DFT results

r2SCAN+rVV10 gives WMnC₂ (space group Amm2) (remark: doubtful: it includes the strain energy of another functional's geometry) a formation energy from the elements of 0.72 eV per atom. PET-OMat-S (machine-learned potential) gives γ′-Fe₄C a B0 of 200 GPa. LAK predicts that ZrAl₂O₅ (space group Cmcm) (biaxially strained by +2% in the (001) plane) has a conduction-band effective mass of 1.44 m_0. SCAN predicts that TiAgCo₂ (space group P6̄m2) has a magnetic moment of 0.68 Bohr magnetons per atom. DFT (PBEsol) gives TiMoN2 (space group P-3m1) (remark: without LO-TO splitting) a highest-frequency Γ mode without LO–TO splitting of 622 1/cm. DFT (PBE) gives NiPO3 (space group C2/m) a computed band gap of 1.22 eV. DFT (r2SCAN) predicts that TaLuO₄ (space group Cmmm) has a formation energy from the elements of -3.45 eV per atom. PET-MAD-S 1.6 (machine-learned potential) predicts that Zr2InC MAX phase (space group P63/mmc) (+1% biaxial strain in the (0001) plane) has a volume of 18.8 Å³/atom. PET-OMat-S (machine-learned potential) predicts that an ultrathin sheet of Bi₂SSeTe (biaxially strained in plane by -0.75%) has an energy relative to the unstrained structure of 0.750 meV/atom and an average in-plane stress σ2D (+ tensile, − compressive) of -0.518 N/m. SevenNet-0 (machine-learned potential) predicts that TaWMo2P4 (space group Cm) (-2% biaxial strain in the (100) plane) has a volume of 14.6 Å³/atom. MACE-MPA-0 (machine-learned potential) predicts that V₃HfO₈ (space group Pmmm) (biaxially strained by +4.5% in the (001) plane) has a volume of 11.8 Å³/atom. PBE+D2 gives MnZn3 (space group Pm-3m) (remark: not the ground state) a magnetic moment of 0.61 Bohr magnetons per atom.